DFT results

cubic GeRh2Zn in Fm-3m, cubic, (100) face, terminated by half a plane of ZnGe over 2 Rh | r2SCAN | shift of the outer Zn atoms toward the vacuum, relative to the slab midplane: -0.07 Å | shift of the outer Ge atoms toward the vacuum, relative to the slab midplane: -0.27 Å
monoclinic C6CoK2N6Na in P21/c, monoclinic, (001) face, terminated by N over K and C | r2SCAN | shift of the outer N atoms toward the vacuum, relative to the slab midplane: 0.00 Å
monoclinic Al2La4O9 in P21/c, monoclinic, (001) face, terminated by 2 O over La, La, O, half a plane of O and Al | r2SCAN | shift of the outer O atoms toward the vacuum, relative to the slab midplane: -0.58 Å
tetragonal B4NdOs4 in P42/n, tetragonal, (100) face, terminated by B over B and Os | r2SCAN | shift of the outer B atoms toward the vacuum, relative to the slab midplane: -0.34 Å